amorphous Ga-Zn oxide (Ga:Zn = 5:1), Zn atom (bonded to 4 O; 2.95 Å from the defect) at interstitial H (charge -1; as a hydroxyl; nearest metals Ga at 2.3 Å, Ga at 2.3 Å, Zn at 3.0 Å, Ga at 3.0 Å and Ga at 3.1 Å); r2SCAN (remark: not checked against measurements; a learned potential made the glass; the structure isn't a minimum in HSE06; metals trap two of the electrons; without the cell's charged background, about 0.2 eV higher per unit of positive charge; with the core hole its sign may differ); initial-state Zn 1s core-level shift (CLS) from the mean Zn binding energy in the defect-free film: -0.36 eV; initial-state chemical shift of the Zn 1s XPS binding energy from the same atom's defect-free value: -0.05 eV
initially clean monoclinic WO3(001) with 5.5 × 10¹⁴ O atoms per cm² replaced, each by 2 Br atoms, cell area 1.08 nm²; r²SCAN+rVV10 (remark: a rebuilt layer, which a real surface needn't reach); average Bader charge, before surface modification, on surface W atoms that receive 1 added Br: 3.12 e; mean net atomic charge (Bader) after modification, surface W with 1 added Br neighbors: 3.00 e; starting mean length of the surviving W–O back bonds at surface W to which 1 added Br will be bonded: 1.937 Å; mean d(W–O) of intact back bonds, post-modification, surface W with 1 added Br: 1.890 Å
the reaction CH2CCHNCH* → CH2CCHN* + CH* on Al/Cu-terminated θ-CuAl2(101); rev-vdW-DF2 (remark: not checked against measurements; the surface itself rearranges); ΔE of reaction with adsorbates at infinite separation: -0.28 eV
clean m-ZrO2(-111), recoil ejection of Zr from the surface, kick along the outward normal to the Zr atom, which has 6 Zr-O bonds to the surface and lies 0.90 Å below the highest atom, 1.33 nm² cell at 0 K, one trajectory after a recoil of 18.23 eV, the departing fragment being the kicked atoms with any ligands that hung on them, less any that have broken away; r²SCAN molecular dynamics; magnetization inside the outgoing fragment's atomic spheres at 8.68 fs: 0.00 μ_B; magnetization inside the outgoing fragment's atomic spheres at 18.25 fs: 0.00 μ_B; magnetization inside the outgoing fragment's atomic spheres at 27.19 fs: 0.00 μ_B; magnetization inside the outgoing fragment's atomic spheres at 39.89 fs: 0.00 μ_B; magnetization inside the outgoing fragment's atomic spheres at 55.11 fs: 0.00 μ_B; magnetization inside the outgoing fragment's atomic spheres at 77.9 fs: 0.00 μ_B
wurtzite GaN (space group P63mc), P on N's site next to interstitial N, charge 0, spin 1/2, about Cs symmetry, nucleus: N with 1 P at 1.61 Å and 3 Ga at 1.89 to 2.18 Å, part of the defect, 1.61 Å from the atom with the most spin; PBEsol on HSE06 geometries; ¹⁴N isotropic hyperfine coupling constant: 4.07 MHz; axial part b of the ¹⁴N hyperfine interaction (A∥ = a_iso + 2b): 8.19 MHz; e²Qq/h (¹⁴N): -2.50 MHz; Voronoi spin population of the atom: 0.137 electrons
individual Re atom on the (100) surface of W; transition-state theory on RPBE with r²SCAN+rVV10's prefactor (remark: the same calculation in r2SCAN+rVV10 missed its lab check on barriers; the prefactor is assumed, and may be tenfold off); exchange frequency per pathway with a surface atom at 25 °C: 3.5e-22 s⁻¹; exchange frequency per pathway with a surface atom at 100 °C: 2.3e-15 s⁻¹; exchange frequency per pathway with a surface atom at 250 °C: 1.4e-07 s⁻¹; exchange frequency per pathway with a surface atom at 400 °C: 0.0028 s⁻¹
gas-phase dissociative ionization e⁻ + Sb(SMe)3 → Sb(SMe)2⁺ + SMe + 2 e⁻; r²SCAN-D4//ωB97X-D3(BJ) (remark: not checked against measurements); E_th (thermochemical, 0 K): 9.09 eV
Ge(100)-(2×1), with one SH and one H on each dimer, and every SH on the same side of the row, band of the Ge-S stretch of S bonded to Ge and Mo (one mode per cell) at the reacting site after the step S-H* + MoO2Cl2 → S-MoO2Cl* + HCl, 1.3 nm² cell; PBEsol (remark: the product may have lower forms); harmonic wavenumber: 318 cm^-1
individual Pt atom on the (110) surface of Rh; PBEsol; shortest distance to an Rh atom at the most stable adsorption site: 2.57 Å; height h at the preferred adsorption site, above the top atom of the clean surface: 1.28 Å; Bader charge at the most stable site: -0.31 e; Hirshfeld spin moment (absolute value) of the adsorbed atom at its global-minimum adsorption site: 0.00 μ_B
gallium zinc oxide (amorphous, 2 Ga per 1 Zn), O atom (bonded to 2 Ga and 1 Zn at 1.84 to 1.96 Å), sample 7, generated by quenching, no defect introduced; LAK on r²SCAN geometries (remark: such values missed their lab check; a learned potential made the glass; the sign means little, as η is near 1); C_Q (e²qQ/h) of ¹⁷O: 2.84 MHz
hafnon (HfSiO4), Y incorporated on the Hf sublattice (Y_Hf), charge 0, spin 1/2, about C1 symmetry, nucleus: O with 1 Si at 1.66 Å and 2 Hf at 2.11 to 2.82 Å, with the most spin; HSE06 (remark: the defect's images may have set the spin's place); ¹⁷O A_iso: -54.7 MHz; axial component of the ¹⁷O hyperfine tensor, (A∥ − A_iso)/2: -90.8 MHz; nuclear quadrupole coupling constant of ¹⁷O: -9.54 MHz; EFG asymmetry (V_xx − V_yy)/V_zz: 0.78; Voronoi spin population of the atom: 0.561 electrons; N_s↑ − N_s↓ in the atom's PAW sphere: 0.011 electrons
TS2 of aqueous HF2⁻/NH4⁺ etching of the Si-N bond in Si(NHSiH3)2(NH2)-NH2, a silicon nitride cluster, 3 further explicit waters, etchant at 1 mol/L, its parts already together, associative path; at this point: Si-N breaks; B3LYP-D4/C-PCM; Si-N bond distance (bond to the leaving group): 2.655 Å; imaginary frequency magnitude: 116 cm^-1
hydroxylated monoclinic HfO2(-111), with 2.3 terminal OH and 2.3 bridging OH per nm², Cl atom (in Cl2OV; bonded to V) of the adsorbed product of the step O-H* + VOCl3 → O-VOCl2* + HCl, coverage 0.76 per nm²; PBEsol ΔSCF on r²SCAN+rVV10 geometries (remark: not checked against measurements; the product may have lower forms); chemical shift ΔE_b of the chlorine 2p3/2 binding energy relative to chlorine bonded to vanadium in VOCl3 vapour: -2.72 eV
Si–N bond cleavage in SiF3-N(CH3)SiH3 (a cluster model of SiCN) by HF together with H3O⁺ in aqueous solution, 3 extra explicit H2O, [preassociated etchant] = 1 M, associative mechanism; ωB97M-V/SMD//B3LYP-D4 (remark: this method missed its lab check; no saddle was found, so a constrained structure stands in for it); G_rel of the 3rd TS (Si-N bond-breaking step, T = 25 °C, zero at isolated reactants): 4.7 kJ/mol
the reaction (Cp)* + O* → cyclo[CCHCHCHCH]* + OH* on Ir(100); rev-vdW-DF2 (remark: not checked against measurements); ΔE of reaction with adsorbates at infinite separation: 0.54 eV
α-cristobalite SiO2(101) with 4.9 single silanols per nm², band of the rock of CH3 bonded to C (mixed with the C-C stretch of CH3 bonded to C; the 2nd highest in wavenumber of 3 such; 5 modes per cell) at the reacting site after the step O-H* + Mo(NtBu)2(NMe2)2 → O-Mo(NtBu)2(NMe2)* + HNMe2, 1.6 nm² cell; r²SCAN+rVV10 (remark: such values missed their lab check in r2SCAN+rVV10; the product may have lower forms); lowest harmonic frequency in the band: 920 cm^-1; upper end of the band's harmonic frequency range: 959 cm^-1
gas-phase oxygen transfer Ir(hfac)(CO) + N2O → IrO(hfac)(CO) + N2, hfac: hexafluoroacetylacetonate; transition-state theory with Eckart tunneling on ωB97M-V//ωB97X-D3(BJ) (remark: this method missed its lab check on rates; needs a change of spin, so may be far slower; overstated, as the saddle lies below the reactants; strong spin-orbit coupling is left out; a far lower saddle may exist); log₁₀ k_∞ at 100 °C (singlet PES, k_∞ in cm³ molec⁻¹ s⁻¹): -13.1; log₁₀ k_∞ at 200 °C (singlet PES, k_∞ in cm³ molec⁻¹ s⁻¹): -13.1; log₁₀ k_∞ at 300 °C (singlet PES, k_∞ in cm³ molec⁻¹ s⁻¹): -13.1; log₁₀ k_∞ at 400 °C (singlet PES, k_∞ in cm³ molec⁻¹ s⁻¹): -13.1
the reaction CH3CH2I* → CH3CHI* + H* on Ru(0001) precovered with 11.8 F per nm², 1.02 nm² cell; harmonic transition-state theory on optB88-vdW//rev-vdW-DF2 (remark: the same calculation in rev-vdW-DF2 missed its lab check on clean surfaces' barriers; the barrier may be far too high, as the path may not begin at the reactant's lowest pose); log10 of the forward rate constant in s⁻¹ at 200 °C: -7.0; log10 of the forward rate constant in s⁻¹ at 300 °C: -3.7; log10 of the forward rate constant in s⁻¹ at 400 °C: -1.4; log10(k_rev/s⁻¹) at 300 °C, per site at unit coverages: 11.5; log10(s_r) at 300 °C, with s_r the reactive sticking coefficient without blocking by the layer: -8.3
(01-12) GaF3 at the fivefold site, reaction Ga(OiPr)2* + F* + iPrOH(g) → Ga(OiPr)3* + HF(g) at a top Ga atom (originally bonded to 5 F), cell area 2.01 nm²; RPBE//r²SCAN+rVV10 (remark: not checked against measurements; a state is an ion pair, not a neutral adsorbed molecule; a state may be metastable); ΔE_rxn for the ligand-uptake step: 0.47 eV
bare (100) face of diamond, reconstructed 2×1 with symmetric dimers, surface C atom (bonded to 3 C, and to O of the adsorbate; 0.1 Å above the adsorbate-free surface's top heavy atom) beside intact adsorbed acetylacetone (enol), adsorption density 0.99 nm⁻²; PBEsol ΔSCF on r²SCAN+rVV10 geometries (remark: at best metastable, as a reacted form is lower); E_B(C 1s) (adsorbate-free surface E_vac = 0, calibrated to one experimental line): 291.92 eV; C 1s core-level shift with respect to the substrate line: 0.86 eV
indium zinc oxide (amorphous, 5 In per 1 Zn), Zn atom (neighbours O at 2.03, 2.09, 2.10 and 2.15 Å; H at 1.76 Å; nearest metal Zn at 2.79 Å; 1.76 Å from the defect) at interstitial H (charge -1; as H on metal; nearest metals Zn at 1.8 Å, In at 2.0 Å, In at 3.3 Å, In at 3.3 Å and In at 3.4 Å); HSE06 on r²SCAN geometries (remark: such values missed their lab check; a learned potential made the glass; usually not the lowest form at this charge); C_Q (e²qQ/h) of ⁶⁷Zn: 12.4 MHz; electric-field-gradient (EFG) asymmetry η: 0.10
thermal ALD of CuAl on Al/Cu-terminated η2-CuAl(001) (axes b < c < a) from [Cu(Me-amd)]2, then AlCl3, then H2, doses: 10 Pa for 2 s then 100 Pa for 10 s then 100 Pa for 10 s, with 5 s purges, Me-amd: N,N'-dimethylacetamidinate; a mean-field microkinetic model on RPBE//rev-vdW-DF2 (worse than guessing on published processes) (remark: this model missed its lab check; growth from the precursor alone may be false; the precursor already loosens a ligand as it lands; the model has no sink for the precursor's carbon, so any that stays limits growth; saturation is unsure, as dense layers rebuild the surface; no growth of CuAl, with solid C favoured; that may be false, as this functional puts deposition too far uphill); net growth per cycle (GPC) of Al at 200 °C: 0.00 atoms/nm²; net growth per cycle (GPC) of Cu at 200 °C: 0.14 atoms/nm²
anatase (TiO2), Al incorporated on the Ti sublattice (Al_Ti), M_tot = 1 μ_B at q = 0, M_tot = 0 μ_B at q = -1; HSE06 (remark: the same atoms are lower as another defect; from an extrapolated curve; such barriers missed their lab check, and real ones can be far lower); Marcus barrier for conduction-band electron capture by the 0 charge state: 0.44 eV
H-terminated Si(100)-(2×1) (one H per dimer atom), band of the antisymmetric N-C stretch of CH2 bonded to C and N (mixed with the rock of CH3 bonded to C; rock of CH2 bonded to C and N; 6 modes per cell) at the reacting site after the step Si-H* + Hf(NEt2)4 → Si-Hf(NEt2)3* + HNEt2, simulation cell of 1.2 nm²; rev-vdW-DF2 (remark: not checked against measurements; the product may have lower forms); out-of-plane IR intensity per cell: 46 km/mol